Formula	System	Method	Remark	Kinetic energy of the Si ejected from the back [eV]	Exit angle of the Si ejected from the back (from the normal) [degrees]
CH3-terminated Si(111)	one impact of a neutral 50 eV Ar atom, incident along the normal, on a line that passes 1.03 Å from H 2.3 Å above the top and 1.30 Å from H 2.3 Å above the top, slab at 0 K	r²SCAN molecular dynamics	not checked against measurements; the slab is thin for this impact; one trajectory, not a mean	3.08	19